Within LDA, the (100) facet of AlAs2In2Sb (No. 44) (8.7 Å thick film) is found to have a CBM depth below vacuum of 4.10 eV.
The neutral S vacancy (next to 3 W) in a sheet of MoS6W2 (27-atom supercell) was studied in PBE, where its CBM depth below vacuum equals 4.40 eV.